At the LC-ωPBE-D3(BJ)/SMD//B3LYP-D4 level, the reaction in which HO2⁻ in water oxidizes the silicon–silicon bond of the Si model cluster SiH(SiH3)F-SiH3 (reactants plus 3 explicit H2O, etchant conc. 1 M, multistep oxidative route) (remark: this method missed its lab check; the change with temperature is unreliable; rough, as its top isn't a saddle) shows a base-10 logarithm of the per-bond Eyring rate in s⁻¹ at 80 °C and an etchant concentration of 1 mol L⁻¹ of 5.5.
According to HSE06 ΔSCF on r2SCAN+rVV10 geometries, an S atom (in SH, which has no bond to the surface; bonded to H; accepting 5 H bonds from N) of reacted H2S (split into SH (with no bond to the surface) and H (on N)) on (10-10)-oriented AlN whose outermost Al atoms each carry one NH2 and whose outermost N atoms each carry one H (adsorbed at an areal density of 1.08/nm²) (remark: not checked against measurements; other products may be lower) has a ΔBE(S 2p3/2) vs. gas-phase H2S (reference S bonded to 2 H) of -5.46 eV.